DFT results

Formula  System  Method  Remark  Cleavage energy within the Al, with the interfacial Al layer remaining attached [J m⁻²]
coherent interface of Al(111) with Ti-terminated TiN(111)  periodic interface cell with 1:1 surface cells, 0° between the lattices, TiN strain -5.6% × -5.6%  DFT-r2SCAN  not checked against measurements; an idealized interface; the partner is strained, as a thick film wouldn't be  1.93